Computed values

When AlI3 adsorbed on hydroxylated α-cristobalite SiO2(101) with 4.9 single Si–OH groups per nm² (molecular adsorption, coverage 0.61 nm⁻²) is calculated with ωB97M-V//r2SCAN+rVV10 (remark: the same calculation in r2SCAN+rVV10 missed its lab check; counts from the monomer, though the vapour can be largely dimers), the adsorption energy (negative if bound) is -1.73 eV.
When the gas-phase reaction SiF3CH3 → CH3F + SiF2 is calculated with r2SCAN-D4//PBE0-D3(BJ) (remark: not checked against measurements), the ΔH_rxn at 298 K is 421.8 kJ mol⁻¹.
When the reaction Si-CH3 + HF → Si-F + CH4 of one molecule with one Si-CH3 bond in amorphous porous organosilicate (SiCOH) with a 2:3 molar ratio of methyl groups to silicon (Si27C18O45H54 structural model) (at one 1.84 Å bond picked for a low transition state, with the attacked Si bonded to O at 1.62, O at 1.62, O at 1.63 and C at 1.84 Å, and the leaving C to H at 1.09, H at 1.10, H at 1.10 and Si at 1.84 Å at angles of 110°, 111° and 111° to the bond) is calculated with PBE0-D3(BJ) on r2SCAN+rVV10 geometries (remark: not checked against measurements; the glass is a bond-switching model), the initial-state energy (molecule next to the bond) referenced to the free gas and the bare glass is -0.39 eV.
We ran r2SCAN+rVV10 with HSE06 band edges on In on Al's site in AlSb [F-43m] (with the pure elements as reservoirs) (remark: not checked against measurements) and found that its defect formation energy with E_F halfway between the VBM and CBM is 0.13 eV and its most stable charge state with the Fermi level at midgap is 0.00 e.